O solute in an interstitial site of the asymmetric Σ17 (61.9°) (1 -5 5)/(-7 -1 1) grain boundary of bcc Mo (site at rank 51 of 60 in descending stability according to a machine-learned interatomic potential, solute atoms per area 0.71 nm⁻²) was studied in PBEsol + Landauer transport (remark: the same calculation in r2SCAN missed its lab check on pure metals' clean boundaries), where its increase in resistance-area product over the clean boundary equals -0.006 fΩ m², its specific resistance equals 0.893 fΩ m², its average electron reflection coefficient, incident from the (1 -5 5) grain equals 51.4 %, its average electron reflection coefficient, incident from the (-7 -1 1) grain equals 53.8 % and its ballistic Landauer conductance per unit area equals 0.5892 ×10¹⁵ S/m².